DFT results

Calculations on Rb2LiLuCl6 (Fm-3m) with r²SCAN+rVV10 shifted to the HSE06 gap yield a refractive index in the long-wavelength limit of 1.70, an optical dielectric constant of 2.89, an optical constant n at 589 nm of 1.72, an Abbe's number of 47, a photon energy at which the direct absorption coefficient reaches 1 μm⁻¹ of 6.91 eV and a computed absorption edge offset above Eg of 0.17 eV. Calculations on ThOI (No. 166) with r²SCAN + spin-orbit coupling yield an energy separation of the spin-split valence bands of 0.00 meV, a valence-band linear Rashba/Dresselhaus spin-splitting coefficient of 0.00 eV Å, a conduction-band spin splitting of 0.00 meV and a conduction band spin splitting parameter αc of 0.00 eV Å.